Computed values

* low-density a-InGaZnO4 model with ρ = 5.24 g·cm⁻³, O atom (bonded to 2 In and 1 Zn at 1.95 to 2.19 Å), defect-free, quenched sample 1: r2SCAN with semicore states (remark: such values missed their lab check; a learned potential made the glass) ¹⁷O quadrupolar coupling constant C_Q 4.80 MHz